DFT results

Calculations on the reaction RuO4 → RuO3* + O* at a full inhibitor layer of aniline (bound by aniline → C6H6N* + ½ H2; 5.4 per nm²), less one molecule per cell, on Cu(111) (clean surface) (1.48 nm² cell) with r²SCAN+rVV10 (remark: not checked against measurements; from a constrained structure, not a true saddle; the top may be a constrained point on the way into the layer) yield an E<sub>TS</sub> relative to the separated reactants of 0.17 eV and a change in transition-state energy due to the inhibitor (inhibited − uninhibited, most favorable site on each) of 2.98 eV.
With ωB97M-V//ωB97X-D3(BJ), we obtain for the gas-phase dissociation Mo(NtBu)(OH)⁻ → Mo(NtBu) + OH⁻ (remark: not checked against measurements; a ground state's spin is unsure) an E<sub>diss</sub> at 0 K of 4.29 eV.
Calculations on an In atom (bonded to 6 O; 3.17 Å from the defect) at interstitial H (charge -1; as a hydroxyl; nearest metals In at 2.6 Å, In at 2.8 Å, Zn at 2.8 Å, In at 2.9 Å and Zn at 3.0 Å) in amorphous In-Ga-Zn-O (In:Ga:Zn = 4:2:3) with LAK on r²SCAN geometries (remark: such values missed their lab check, which had only other elements; a learned potential made the glass; it may ionize in a larger cell; metals trap two of the electrons, and in HSE06 such forms are almost never as stable as charge +1) yield a QCC C_Q for In-115 of 241 MHz.
Calculations on a Ga atom (neighbours O at 1.83, 1.85 and 1.86 Å; H at 1.64 Å; nearest metal Zn at 2.83 Å; 1.64 Å from the defect) at an O vacancy holding two H (charge 0; as two H on metals; the missing O was bonded to 2 In, 1 Ga and 1 Zn; nearest metals Ga at 1.8 Å, In at 2.2 Å, In at 2.3 Å, Zn at 2.3 Å and In at 3.6 Å) in a-InGaZnO<sub>4</sub> cooled at a rate of 270 × 10¹² K/s with r2SCAN meta-GGA (remark: such values missed their lab check; a learned potential made the glass) yield a gallium-71 quadrupolar coupling C_Q of 14.5 MHz and an electric field gradient asymmetry parameter of 0.64.